## Sb2TeSe2 (R-3m)
r2SCAN with spin-orbit coupling results
E_inv (r2SCAN, negative for inverted bands): 0.42 eV

## K2PtBi2 (Cmcm)
r2SCAN with spin-orbit coupling results
E_inv (r2SCAN, negative for inverted bands): 0.27 eV

## SrReO3 (Pm-3m), spins: c
r2SCAN with spin-orbit coupling results
E_inv (r2SCAN, negative for inverted bands): 1.42 eV